Calculated properties

Q: What does HSE06 give for tantalum dioxychloride in No. 63?
A: The ΔE_f is -2.50 eV atom⁻¹.

Q: What does r²SCAN give for ordered Ta₀.₅Nb₀.₅C in No. 166?
A: The weighted surface energy of the Wulff shape is 1.62 J/m^2, the surface area fraction of the dominant form on the equilibrium crystal shape is 100 %, the flatness of the Wulff polyhedron is 1, the elongation of the equilibrium morphology is 1, the particle sphericity from the Wulff construction is 0.81 and the energy of formation for a particle 5 nanometres in size is -0.500 eV atom⁻¹.

Q: What does r2SCAN, from the Fermi surface give for TiTa₃Co₈Ga₃Si in No. 221?
A: The average plasma frequency ω_p is 2.90 eV.

Q: What does r²SCAN give for the (010) face of titanium rhenium oxide Ti₃ReO in No. 63?
A: The γ_surf is 1.80 J/m^2.

Task: estimate the r2SCAN+rVV10 result for Li3TlTiSe4 in Pnma.
Answer: calculated energy gap 2.17 eV

Task: estimate the r²SCAN result for the barium palladium platinum silicide Ba₄PdPt₃Si₄ in No. 187.
Answer: calculated energy gap 0.00 eV

Q: What does r2SCAN+rVV10 give for BiIn₂O₃F₃ in No. 57?
A: The compression modulus is 110 GPa.

Task: estimate the r²SCAN result for intermetallic FeCo₄Pt₄ in No. 12.
Answer: compression modulus 217 GPa